1. copper grain-boundary diffusion along the CSL Σ5 (310)[001] symmetric tilt boundary in face-centred cubic gold: RPBE (remark: the same calculation in r2SCAN missed its lab check) Cu–V pair migration energy along [001] (Au sites) 0.36 eV, Cu interstitial(cy) migration barrier along [001] 0.29 eV, Cu interstitial(cy) migration barrier along [1-30] 0.53 eV